DFT results

Within transition-state theory on optB88-vdW//r²SCAN+rVV10 (no better than guessing on published processes), the initial uptake of (cyclopentadienyl)trimethoxohafnium after the inhibitor aniline (100 Pa; a full layer wherever it stays) on bare W(110) versus amorphous SiO2 with 4.1 OH per nm² (precursor at 10 Pa) (remark: r2SCAN+rVV10 missed its lab check on sticking probabilities; first steps on ideal surfaces, not a film's selectivity; one patch of a glass that a learned potential made; the slab has a lower form; this approach missed its lab check on selectivity; uptake on W(110) is rough) is found to have a log10[uptake rate on W(110) / uptake rate on SiO2] at 150 °C of -3.9, a log10[uptake rate on W(110) / uptake rate on SiO2] at 250 °C of -5.3 and a log10[uptake rate on W(110) / uptake rate on SiO2] at 350 °C of -6.2.